DFT results

Formula  System  Theory  Remark  Formation energy of the added H (relative to H2 at 0 K, uncorrected) [eV]
a shorted capacitor of polar (Pca21) Hf0.5Zr0.5O2 (111) between Ru(0001) electrodes  6 cation planes thick, ordered alloy, hcp Ru strained to fit the film, abrupt single-domain model, polarization counted from cubic fluorite, polarized from bottom to top, with one added H atom just under cation plane 2 from the bottom (by its place in the cubic fluorite), one per 45 Å², neutral cell  RPBE on r2SCAN+rVV10 geometries  not checked against measurements  0.67